First-principles data

Crystal  Space group  System  Functional  Remark  Result
cubic Cu  Fm3̄m, #225  In_Cu–Rh_Cu defect pair, supercell of 108 sites, pair distance 4.42 Å, ideal sites 4.37 Å apart, 2 shared host neighbours  PBEsol on rescaled r2SCAN geometries  the same calculation in r2SCAN missed its lab check on indium's pairs in Cu and Ag  binding energy of the complex (positive if association is favoured) 0.034 eV
one Pd adatom on unsupported monolayer graphene bearing a divacancy in the 555-777 configuration  -  -  HSE06+rVV10 on r2SCAN+rVV10 geometries  the same calculation in r2SCAN+rVV10 missed its lab check  maximum binding energy over all sites, relative to the free atom (positive = bound) 1.94 eV; E_TS − E_free atom for penetration through the sheet 3.23 eV; energy of the lowest-energy site referenced to the adatom on the pristine sheet -0.75 eV; E_TS for penetration vs. adatom on the pristine sheet 4.42 eV